First-principles data

* reaction Si2H6* → 2 SiH3* on Mo/Si-terminated tetragonal MoSi2(110): harmonic transition-state theory on r2SCAN+rVV10//rev-vdW-DF2 (remark: the same calculation in rev-vdW-DF2 missed its lab check on barriers; it probably has a faster way to split) log10 of the backward rate constant in s⁻¹ (300 °C, per site at unit coverages) 9.4, log10 of the reaction probability per collision from the gas (300 °C) 0.0
* LuCuSb2 (P4/nmm), r2SCAN structure: LAK ballistic conductance per area (across the (001) plane) 0.225 ×10¹⁵ S/m², ballistic conductance per area (across the (100) plane) 0.502 ×10¹⁵ S/m², ballistic conductance per area (across the (110) plane) 0.443 ×10¹⁵ S/m², ballistic conductance per area (across the (101) plane) 0.472 ×10¹⁵ S/m², ballistic conductance per area (across the (111) plane) 0.430 ×10¹⁵ S/m²
* F adsorbed on free-standing single-layer h-BN: r2SCAN+rVV10 + spin-orbit coupling (remark: the conduction band edge is a weakly bound state; such values missed their lab check) transition level below conduction band (0/-1) 4.12 eV
* Sn at the Σ5 symmetric tilt grain boundary on the (310) plane with [001] tilt axis in fcc Rh, areal solute density 1/0.91 nm⁻²: DFT (PBEsol) (remark: only its sign in r2SCAN was checked against measurements) Rice-Wang change in the work of separation per solute atom (negative if embrittling) (solute left where the cleavage finds it) -0.88 eV